DFT results

Ca1 F6 Hg1 Sr1 (Imm2, No. 44) was studied in r²SCAN, where its wavenumber of the lowest-lying optical phonon at the Brillouin zone centre (negative if imaginary) equals 83.56 cm-1, its mean clamped-ion dielectric constant equals 2.510 and its long-wavelength index of refraction (isotropic average) equals 1.584. GaAlP2 (P3m1) was studied in GGA-PBEsol, where its compression modulus equals 86 GPa. Br4 Cl2 Cs2 Ti1 (I4/mmm, No. 139) (at the lattice parameters of Rb₂TiBr₄Cl₂) was studied in GGA-PBEsol, where its wavenumber of the lowest-lying optical phonon at the Brillouin zone centre (negative if imaginary) equals 32.99 cm-1, its mean clamped-ion dielectric constant equals 4.157 and its long-wavelength index of refraction (isotropic average) equals 2.039. Ge1 S1 Sc2 Te3 (R3m, No. 160) (biaxial ε_∥ = +0.5%, (0001) plane) was studied in r2SCAN+rVV10, where its volume per atom equals 26.3 A^3/atom. Br6 Pd1 Pt1 (R-3, No. 148) was studied in SOGGA, where its volume per atom equals 23.8 A^3/atom. Within r2SCAN+SOC, Ag2 Au1 Ca3 Pt3 Sr3 (C2, No. 5) is found to have a calculated band-gap energy of 0.00 eV. ordered Si₀.₅Sn₀.₅ (R-3m, No. 166) was studied in OFR2, where its density of states within about 0.2 eV of the Fermi energy equals 0.212 states/eV per atom and its ⟨v_F⟩ equals 4.443 10⁵ m/s. Within r²SCAN, Be2 Mg1 S3 (Cc, No. 9) is found to have a volume per atom of 16.9 A^3/atom.